r2SCAN+rVV10 gives the reaction H2 → H* + H* on clean (001) surface of C54-TiSi2 (1.57 nm² cell) (remark: not checked against measurements; the slab has a lower form) a final-state energy with products adsorbed, relative to reactants at infinite separation of -0.54 eV.